When Co3PdSi4 (space group R3) (at 8 GPa) is calculated with PBE, the density of states within about 0.2 eV of the Fermi level is 0.411 states/eV per atom. We ran PBEsol on MoCrC2 (space group P63/mmc) (+1% (0001) biaxial strain, out-of-plane dimension fixed) (remark: doubtful: the average over energy may be far from the value at the Fermi level itself, and can even change the other way) and found that its density of states within about 0.2 eV of the Fermi level is 0.322 states/eV per atom. We ran WC on Sc2Ru3Cu3C2 (space group P-4m2) and found that its density of states within about 0.2 eV of the Fermi level is 0.339 states/eV per atom. We ran PBEsol on MnNi2CoB2 (space group Cm) and found that its density of states within about 0.2 eV of the Fermi level is 0.889 states/eV per atom, its spin polarisation near the Fermi level is -28.88 % and its largest spin moment on one atom is 2.192 μB. We ran r²SCAN on NaPb (space group P4/mmm) and found that its density of states within about 0.2 eV of the Fermi level is 0.439 states/eV per atom and its mean Fermi velocity is 10.65 10⁵ m/s. We ran LDA on Ti2PBr (space group P-6m2) ((0001) biaxial strain, ε = +2%) and found that its density of states within about 0.2 eV of the Fermi level is 0.824 states/eV per atom and its mean Fermi velocity is 1.948 10⁵ m/s. When SnSi2C3 (space group P3m1) is calculated with rVV10, the density of states within about 0.2 eV of the Fermi level is 0.154 states/eV per atom. When La2TiRuO6 (space group P4/mmm) is calculated with PW91, the density of states within about 0.2 eV of the Fermi level is 0.252 states/eV per atom. We ran r²SCAN on Si5Ge2Sn3 (space group R3m) (under an applied pressure of 3 GPa) (remark: doubtful) and found that its density of states within about 0.2 eV of the Fermi level is 0.115 states/eV per atom. We ran PBEsol on Mo2NiCo (space group P3m1) and found that its density of states within about 0.2 eV of the Fermi level is 0.984 states/eV per atom, its mean Fermi velocity is 3.066 10⁵ m/s, its spin polarisation near the Fermi level is -10.28 % and its largest spin moment on one atom is 0.705 μB. We ran PBE on Ta2CuAl5 (space group P4/mmm) (fixed Mo2CuAl5 cell) and found that its density of states within about 0.2 eV of the Fermi level is 0.542 states/eV per atom. When Na2MnNiO4 (space group I-4m2) is calculated with PBEsol, the density of states within about 0.2 eV of the Fermi level is 0.272 states/eV per atom, the spin polarisation near the Fermi level is 24.82 % and the largest spin moment on one atom is 3.280 μB.